Computed values

At the HSE06 level, cesium substituting for rubidium in RbK4CuO2Se [P4/mmm] (substituted fraction x = 1/4) shows a calculated energy gap between occupied and unoccupied states of 2.602 eV. According to r²SCAN, Sb substituting for S in vysotskite (PdS) [P42/m] (1 in 16) has a calculated energy gap between occupied and unoccupied states of 0.000 eV.